Simulation summary

Q: What does DFT (r2SCAN) give for a neutral Ni vacancy in NiIn5 in I4/mcm (24-atom cell, In-rich)?
A: The defect formation enthalpy ΔH_f is 0.29 eV.

Task: estimate the MACE-MPA-0 (machine-learned potential) result for a neutral B vacancy in Fe2PdAl2B2 in Cmmm (35-atom cell, from the pure elements).
Answer: defect formation enthalpy ΔH_f 0.08 eV

Q: What does DFT (r2SCAN) give for neutral Sb on the Fe site (Sb_Fe) in filled skutterudite BaFe4Sb12 (34-atom cell, from the pure elements)?
A: The defect formation enthalpy ΔH_f is 1.19 eV.

Task: estimate the vdW-DF3-opt1 result for neutral Hf on the Nb site (Hf_Nb) in Hf4NbN4 in I4/m (36-atom cell, from the pure elements) (remark: doubtful: it includes the strain energy of another functional's geometry).
Answer: defect formation enthalpy ΔH_f -0.55 eV